First-principles data

| Compound | Symmetry | Case | Functional | Remark | Result |
|---|---|---|---|---|---|
| ferroelectric SBT | - | Al<sub>Sr</sub> center | r²SCAN with HSE06 band edges | a further charge may be stable; this method missed its lab check | upper limit of the stable charge-state range 1 e; minimum stable charge state 0.00 e |
| beta-trisilicon tetranitride | No. 176 | C<sub>Si</sub> center, total magnetic moment 0 μB for q = -2 and 1 μB for q = -3 | HISS | one charge is never the lowest (negative U); this method missed its lab check | (-2/-3) triple acceptor level above the valence band 5.88 eV; (-2/-3) triple acceptor level below the conduction band 0.75 eV |
| HfO2 | Pca21 | Mg on Hf's site next to Sc on Hf's site, in its lowest form at each charge | r2SCAN | not checked against measurements | relaxation volume ΔV<sub>rel</sub> of the -1 charge state, Fermi energy at the valence band edge 2.4 Å^3; defect relaxation volume in charge state -1 at E<sub>F</sub> = E<sub>CBM</sub> 0.6 Å^3; biaxial strain coefficient of the formation energy ((001) plane, tensile strain positive) in charge state -1, Fermi energy at the valence-band maximum 49 meV/%; formation energy strain slope, uniaxial tension ∥ [100], q = -1, E<sub>F</sub> − E<sub>VBM</sub> = 0 88 meV/% |
| diamond-cubic germanium | - | Cu<sub>Ge</sub> center, at the measured lattice, charge -1, spin 1, about C3v symmetry, nucleus: Ge with 1 Cu at 2.35 Å and 3 Ge at 2.44 to 2.46 Å, 2.35 Å from the atom with the most spin, mean of 3 alike | HSE06 | the ground state is unsure; probably depends on the cell's size; sensitive to the k-mesh; the isotropic part lacks core polarization | ⁷³Ge A-tensor principal component with the smallest absolute value -28.3 MHz; ⁷³Ge hyperfine principal value A<sub>2</sub> (ordered by magnitude) -28.4 MHz; principal component of A(⁷³Ge) with the largest absolute value -43.4 MHz |
| 4H-carborundum | No. 186 | Be<sub>Si</sub>–Ge<sub>Si</sub>, 4H polytype, charge -1, spin 1/2, on the hexagonal site of Si and the hexagonal site of Si, about C1 symmetry, nucleus: Si with 4 C at 1.85 to 1.90 Å, 1.85 Å from the atom with the most spin, mean of 2 alike | r²SCAN on HSE06 geometries | the isotropic part lacks core polarization | Si-29 contact hyperfine constant 23.8 MHz; ²⁹Si dipolar hyperfine coupling T (A∥ = a<sub>iso</sub> + 2T) 0.49 MHz |
| a free-standing (011) film of 8 cation layers cut from polar orthorhombic (Pca21) Hf0.5Zr0.5O2 | - | polar axis c, Hf and Zr in alternate planes, with 1 × (O replaced by N on the positive face and H⁺ added on the negative face) per 37 Å² cell | r²SCAN+rVV10 | not checked against measurements; the bare film is only metastable | ΔE<sub>rxn</sub> per surface charge pair for bare slab + NH<sub>3</sub> → modified slab + H<sub>2</sub>O 0.417 eV |
| the reaction Rh(CH2CHCHCH2)(Cp)* → Rh(cyclo[CCHCHCHCH])(CH2CHCHCH2)* + H* on Rh(211) precovered with 7.9 O per nm² | - | 1.78 nm² cell | RPBE//rev-vdW-DF2 | the surface itself rearranges; the layer rearranges into a higher form than its reference, and a lower one may exist | E<sub>a</sub>,app (from the gas-phase reactant) 1.72 eV; E<sub>TS</sub>(covered) − E<sub>TS</sub>(clean), both relative to the gas phase 2.39 eV |
| titanium | No. 194 | one chlorine atom captured by a single vacancy, vacancies in thermal equilibrium, HCl and H<sub>2</sub> partial pressures of 1 bar each, neglecting compound formation | PBEsol on rescaled r²SCAN geometries | not checked against measurements | log10 of the chlorine solubility (atoms per host atom) at 100 °C -22.5; log10 of the chlorine solubility (atoms per host atom) at 400 °C -14.4; log10 of the chlorine solubility (atoms per host atom) at 800 °C -10.5 |
| a single In adatom on bare cubic TaN(100), distorted | - | - | r²SCAN+rVV10 | this method missed its lab check on barriers; the slab's magnetism may be an artefact; a soft, vacancy-free slab, unlike the real crystal | lowest hopping diffusion barrier 0.345 eV; hopping diffusion barrier along the second easiest direction 0.489 eV |
| SiH<sub>3</sub>OCH<sub>3</sub>* → SiH<sub>2</sub>OCH<sub>3</sub>* + H* on Si-terminated ZrSi<sub>2</sub>(021) (c < a < b) | - | - | harmonic transition-state theory on RPBE//rev-vdW-DF2 | - | log10 k<sub>b</sub> (s⁻¹ per site, unit coverages) at 300 °C 0.6; log10 of the reactive sticking probability at 300 °C -8.2 |
| a-SiO<sub>2</sub> terminated by OH at an areal density of 4.1 nm⁻² | - | band of the Si-Cl stretch of Cl bonded to Si (one mode per cell) at the reacting site after the step O-H* + SiMe3Cl → O-SiMe2Cl* + CH4, lateral cell size 1.5 nm² | PBEsol | not checked against measurements; one small patch, and a learned potential made the glass; the product may have lower forms; less sure, as it couples to atoms that were held; rough, from few k-points | in-plane IR intensity per cell (x + y) 99 km/mol |
| clean (111)-oriented Cu<sub>2</sub>O surface | - | C atom (in C3H7Cl2Si; bonded to 2 H, C and Si) of reacted Si(nPr)Cl3 (split into C3H7Cl2Si (on Cu and O) and Cl (on Cu)), surface concentration Γ = 0.81 nm⁻² | r²SCAN+rVV10 | another termination may be more stable; the surface is metastable, as it has a lower form; includes a rearrangement of the slab; other products may be lower | bond distance R(C–H) 1.10 Å; interatomic distance between bonded C atoms 1.54 Å; bond distance R(C–Si) 1.84 Å; vertical distance above the highest heavy atom of the adsorbate-free surface 2.9 Å |
| (001)-oriented monoclinic HfO<sub>2</sub> between (001)-oriented Ti<sub>3</sub>AlC electrodes | - | Ti atom (bonded to 2 C at 2.02 Å, 1 O at 2.05 Å and 2 Al at 2.83 to 2.91 Å; bonded to the added O; 2.2 Å into the electrode from the electrode's other outer plane) at interstitial O (4.1 Å into the electrode from the electrode's outer plane) in a stack | r²SCAN ΔSCF | atoms' shifts narrowly missed their lab check; one small model of the interface; the stack's own moments are left out | Ti 2p BE shift vs. the same atom without the defect 0.29 eV |
| interstitial Mg in amorphous ZrO<sub>2</sub> | - | defect charge +2, ensemble average over cells | HSE06 on r²SCAN geometries | not checked against measurements; a learned potential made the glass | activation barrier for moving 10 Å from the ground-state site 3.09 eV |
| SiH<sub>2</sub>Br<sub>2</sub>* → SiHBr<sub>2</sub>* + H* on the Si-terminated Mo<sub>5</sub>Si<sub>3</sub>(110) surface | - | - | harmonic transition-state theory on rev-vdW-DF2 | this method missed its lab check on barriers; it probably has a faster way to split; no saddle was found on the path | log10 of the rate constant of the forward reaction in s⁻¹ at 200 °C 12.9; log10 of the rate constant of the forward reaction in s⁻¹ at 300 °C 13.0; log10 of the rate constant of the forward reaction in s⁻¹ at 400 °C 13.1; log10 k<sub>b</sub> (s⁻¹ per site, unit coverages) at 300 °C 6.4; log10 of the reactive sticking probability at 300 °C 0.0 |
| zinc-blende gallium(III) arsenide | No. 216 | Os<sub>Ga</sub> center, total magnetic moment 1 μB for q = 0 and 2 μB for q = -1 | HSE06 + one-dimensional multiphonon theory | the spin is unsure; other routes probably dominate; such values missed their lab check badly, and real capture can be far faster | direct multiphonon electron capture cross-section at 300 K, charge state 0 1.9e-19 cm²; direct multiphonon electron capture cross-section at 150 K, charge state 0 3.6e-19 cm²; direct multiphonon electron capture cross-section at 450 K, charge state 0 1.3e-19 cm²; direct multiphonon rate coefficient for electron capture at T = 300 K into the defect with initial charge q = 0 9e-12 cm³/s; local Arrhenius activation energy of the electron-capture cross-section σ<sub>n</sub> at about 300 K, trap charge 0 before capture -0.02 eV |
| α-aluminium oxide | No. 167 | La<sub>Al</sub>–O<sub>i</sub>, charge +2, spin 1, about C1 symmetry, nucleus: O with 1 O at 1.32 Å, 2 Al at 1.88 to 2.11 Å and 1 La at 2.60 Å, 5.15 Å from the atom with the most spin | HSE06 | - | Fermi contact hyperfine coupling a<sub>iso</sub> of ¹⁷O -12.8 MHz; anisotropic ¹⁷O hyperfine coupling constant b (A∥ = a + 2b) -27.3 MHz; ¹⁷O quadrupolar coupling constant C<sub>Q</sub> -14.9 MHz; quadrupole asymmetry parameter 0.73; integrated spin magnetization in the atom's Voronoi volume 0.285 electrons; local s-channel spin population (PAW-sphere projection) 0.005 electrons |
| reaction H2* → 2 H* on Si-terminated C54-TiSi2(111) precovered with 17.6 H per nm² | - | simulation cell of 1.36 nm² in the surface plane | RPBE//rev-vdW-DF2 | the layer has a lower arrangement that the search missed; the barrier may be too high, as the path starts above the reactants' lowest state; the surface itself rearranges; the layer rearranges into a higher form than its reference, and a lower one may exist; the search may have missed a lower arrangement of the layer; may include a further rebuilding of the surface; DFT didn't follow the whole path; it binds differently on the clean surface | E<sub>TS</sub>(covered) − E<sub>TS</sub>(clean), both relative to the gas phase 0.30 eV |
| Pd2 on S-deficient monolayer MoS<sub>2</sub> (freestanding, one S vacancy per 16 top S sites) | - | lowest-energy structure found, unreacted with the surface | PBEsol | the same calculation in r2SCAN+rVV10 missed its lab check; the flat form isn't level | formation energy per atom with respect to bulk metal 0.74 eV; mean adsorption energy per atom relative to free atoms (positive = exothermic) 3.71 eV |
| m-Hf<sub>0.5</sub>Zr<sub>0.5</sub>O<sub>2</sub> (-111) slab in vacuum (P21/c, 6 cation layers) | - | Hf and Zr in alternate planes, with 2 H2O taken up on each face, doped with 2 Gd for Hf and 1 O vacancy per 44 Å² cell, dopants in the middle layers | LDA on r²SCAN+rVV10 geometries | not checked against measurements | solution energy E<sub>sol</sub> referenced to C-type Gd<sub>2</sub>O<sub>3</sub> and monoclinic HfO<sub>2</sub> 0.600 eV per Gd |
| amorphous In-Zn oxide (In:Zn = 1:2) | - | In atom (with a share of the trapped electrons; neighbours O at 2.05, 2.13 and 2.23 Å; nearest metal Zn at 2.63 Å; 3.57 Å from the defect) at interstitial H (charge -1; as a hydroxyl; nearest metals Zn at 2.5 Å, In at 2.8 Å, Zn at 2.9 Å, Zn at 3.1 Å and In at 3.1 Å) | HSE06 ΔSCF on r²SCAN geometries | not checked against measurements; a learned potential made the glass; it may ionize in a larger cell; metals trap two of the electrons, and in HSE06 such forms are almost never as stable as charge +1; without the cell's charged background, about 0.2 eV higher per unit of positive charge | ΔE<sub>B</sub>(In 3d) with respect to the pristine-film In average -0.72 eV |
| Si(100)-(2×1) with every dimer capped by one OH and one H, the OH groups aligned on one side of the row | - | S atom (in a molecule with no bond to the surface; bonded to 3 O and C; accepting an H bond from O) of intact adsorbed MeSO3H, surface concentration Γ = 0.85 nm⁻² | HSE06 ΔSCF on r²SCAN+rVV10 geometries | not checked against measurements; the surface is metastable, as it has a lower form; at best metastable, as a reacted form is lower | S 2p3/2 binding energy shift with respect to S bound to 3 O and one C in gaseous methanesulfonic acid -1.30 eV |
| Si-H oxidation in SiH<sub>2</sub>(SiH<sub>3</sub>)-H by H<sub>2</sub>O<sub>2</sub> with F⁻ in water (Si cluster model) | - | microsolvated with 3 more H2O, 1 mol/L etchant, pre-formed etchant complex, alternative route, oxidation in several steps | PBE0-D3(BJ)/SMD//B3LYP-D4 | this method missed its lab check | Gibbs free energy of activation ΔG‡ at 25 °C for the greatest climb from the reactants or any previously reached minimum 112.1 kJ/mol |
| amorphous Ga-Zn oxide (Ga:Zn = 5:1) | - | Ga atom (with a share of the trapped electrons; neighbours O at 1.92, 1.92, 2.11 and 2.27 Å; nearest metal Ga at 2.43 Å; 1.69 Å from the defect) at an O vacancy holding one H (charge -1; as H on metal; the missing O was bonded to 3 Ga and 1 Zn; nearest metals Ga at 1.6 Å, Ga at 1.7 Å, Ga at 2.3 Å, Zn at 2.6 Å and Ga at 3.4 Å) | r²SCAN ΔSCF | not checked against measurements; a learned potential made the glass; metals trap two of the electrons; without the cell's charged background, about 0.2 eV higher per unit of positive charge | ΔE<sub>B</sub>(Ga 2p) with respect to the pristine-film Ga average -0.66 eV |